First-principles data

## orthorhombic CsPSeS2 (space group #71), absolute temperature 300 K
r2SCAN+rVV10 results
frequency at 50% cumulative lattice thermal conductivity for 100 nm grains: 33 cm^-1
frequency at 90% cumulative lattice thermal conductivity for 100 nm grains: 202 cm^-1

## MoTeSe (space group R3m), at 600 K
r2SCAN+rVV10 results
frequency at 50% cumulative lattice thermal conductivity for 100 nm grains: 69 cm^-1
frequency at 90% cumulative lattice thermal conductivity for 100 nm grains: 117 cm^-1

## ThHTeI (space group R3m), at 300 K
r2SCAN+rVV10 results
frequency at 50% cumulative lattice thermal conductivity for 100 nm grains: 50 cm^-1
frequency at 90% cumulative lattice thermal conductivity for 100 nm grains: 94 cm^-1

## Sr5Sn2P6 (space group Pbam), at 300 K
r2SCAN+rVV10 results
frequency at 50% cumulative lattice thermal conductivity for 100 nm grains: 62 cm^-1
frequency at 90% cumulative lattice thermal conductivity for 100 nm grains: 129 cm^-1